We ran r²SCAN on tetragonal rubidium beryllium arsenide RbBe4As3 [#123] (with the lattice vectors of KBe4As3) and found that its theoretical band gap is 0.85 eV. We ran HSE on monoclinic cesium lithium gold bromide CsLi2Au3Br6 [#12] and found that its theoretical band gap is 3.81 eV. We ran HSE on orthorhombic Mg3Y6Cu2Ni intermetallic [#65] (biaxially strained by +1% in the (010) plane) and found that its theoretical band gap is 0.00 eV. We ran HSE on rhombohedral molybdenum tungsten selenide Mo3WSe12 [#148] and found that its theoretical band gap is 0.00 eV.